Computed values

| Formula | Space group | System | measured | Theory | Result |
|---|---|---|---|---|---|
| MgTeS3 | R3c, rhombohedral | - | - | r2SCAN+rVV10 | energy of formation -0.58 eV/atom |
| ZnBe2N2 | R-3m | - | - | DFT (r2SCAN) | shear modulus 50 GPa; Young's modulus 136 GPa |
| WMoO6 | P-1, triclinic | - | - | r2SCAN+U | computed least direct gap 2.20 eV; computed band gap with spin-orbit coupling 2.12 eV |
| SrLaRh2O6(001) surface | Pmn2_1, orthorhombic | - | - | DFT (r2SCAN) | surface energy 1.41 J/m2 |
| Ni3Ga3Al | R3m, rhombohedral | - | - | DFT (r2SCAN) | energy of formation -0.45 eV/atom |
| HfI | P4/nmm | - | - | r2SCAN+D4 | volume 27.9 Å³/atom |
| CaPt3O6(011) surface | Immm, orthorhombic | - | - | DFT (r2SCAN) | surface energy 1.09 J/m2 |
| As2Se3 | C2/m, monoclinic | carriers: electrons | - | hybrid DFT (HSE06) | electron mass in HSE06, in the lightest direction 0.10 mₑ; electron mass in HSE06, in the heaviest direction 4.28 mₑ; assured density-of-states mass of the electrons in HSE06 0.54 mₑ; complexity factor of the electrons in HSE06 6.8; assured complexity factor of the electrons in HSE06 5.3; least vertical distance from the electrons' band to the next, near its edge, in HSE06 0.17 eV |
| AcAuO2 | R-3m, rhombohedral | - | - | r2SCANh | electronic permittivity 4.15; lowest optical vibration at Γ 76 cm⁻¹; highest vibration at Γ, with the longitudinal shift 648 cm⁻¹ |
| BaPdSi3 | I4mm, tetragonal | - | - | DFT (r2SCAN) | density 5.46 g/cm³; energy above competing phases 28 meV/atom; cohesive energy 4.53 eV/atom; states at Fermi level 0.35 per eV per atom |
| half-Heusler HfNiSn | F-43m | - | density 10.5 g/cm³ (AgAsMg type, powder, X-ray density) | DFT (r2SCAN) | density 10.54 g/cm³; energy above competing phases -199 meV/atom; cohesive energy 5.44 eV/atom |
| Y6Cu11O24 | P-1, triclinic | - | - | r2SCAN+U | free path beyond which half of the heat is carried at 300 K by the Boltzmann equation in r2SCAN+U 88.6 nm; share of the heat-carrying phonons' scattering that is by four-phonon collisions at 300 K by the Boltzmann equation in r2SCAN+U 2.9 %; rise in the lattice thermal conductivity in r2SCAN+U at 300 K with one isotope of each element 0.5 % |